First-principles data

Task: estimate the GGA-PBEsol result for ordered Hg₀.₅Zn₀.₅S (Pm).
Answer: computed largest gap near E_F 0.335 eV and computed E_LUMO − E_HOMO 0.335 eV

Q: What does GGA-PBEsol give for Ru3Co2 (P-3m1)?
A: The DOS near E_F (about ±0.2 eV) is 1.006 states/eV per atom, the degree of spin polarisation around E_F is -3.96 % and the largest on-site spin moment is 1.294 μB.

Q: What does r²SCAN give for a neutral Mg-on-In antisite (site 1 of 3) in Mg₄AgIn₅ (P4/mmm) (40-atom cell)?
A: The average nearest-neighbor outward relaxation at the defect site is 0.005 Å and the maximum host-atom displacement is 0.019 Å.

Q: What does HSE give for HfNb₂Ge(001) (Cmcm) (4.1 Å film)?
A: The DOS near E_F (about ±0.2 eV) is 0.801 states/eV per atom.

Task: estimate the r²SCAN result for the (110) surface of Ti5TaCo4 (P4/mmm) (4.2 Å film) (remark: doubtful).
Answer: magnetic moment per atom 0.1 Bohr magnetons per atom

Q: What does GGA-PBEsol give for the neutral Nb self-interstitial in HfNbInC (P-3m1) (32-atom cell)?
A: The DOS near E_F (about ±0.4 eV) is 0.427 states/eV per atom.

Q: What does r²SCAN give for Zr incorporated on the Ca sublattice (4-fold site) in Ca₅Pd₂ (P-1) (1 in 20)?
A: The energy of substitution is 0.8 eV.

Task: estimate the DFT-LDA result for ordered In₀.₅Al₁.₅BP₃ (P1).
Answer: computed largest gap near E_F 0.505 eV and computed E_LUMO − E_HOMO 0.505 eV

Q: What does GGA-PBEsol give for Ti5MoCu2 (I4/mmm)?
A: The V/N is 15 Å³/atom.

Task: estimate the GGA-PBEsol result for Ag5Cu (Cm).
Answer: formation energy per atom 0.1 eV atom⁻¹

Task: estimate the HSE result for Ni₂ZrGe₂(100) (P4/nmm) (5.7 Å film).
Answer: computed electronic band gap 0.0 eV

Task: estimate the vdW-DF-cx result for a neutral Al-on-Hf antisite in Hf₂Ti₂Al₃ (Cmmm) (28-atom cell).
Answer: DOS near E_F (about ±0.4 eV) 0.654 states/eV per atom

As measured, bulk AgInTe2 (I-42d) has a band gap of 1.0 eV (bulk).
Q: What does N12-SX give for the (010) surface of AgInTe2 (Pna21) (13.6 Å film)?
A: The computed electronic band gap is 1.6 eV.

Task: estimate the HSE result for a neutral Ir vacancy in IrB3 (P-6m2) (72-atom cell, Ir-rich) (remark: doubtful: it includes the strain energy of another functional's geometry).
Answer: E_form 0.3 eV

Q: What does GGA-PBEsol give for a (010)-oriented slab of Hf₅TaC₆ (about 15 Å thick ({110} on the underlying cubic axes), with B for the outermost C)?
A: The average distance from each atom to its closest neighbor is 2.166 Å, the vertical distance between the top and bottom atoms is 13.59 Å and the nearest-neighbour separation between a substitutional atom and the host film is 2.290 Å.

Q: What does rVV10 give for S incorporated on the Se sublattice (site 3 of 8) in Zr₂SnPtSe₈ (P3m1) (1 in 32)?
A: The DOS near E_F (about ±0.4 eV) is 0.183 states/eV per atom.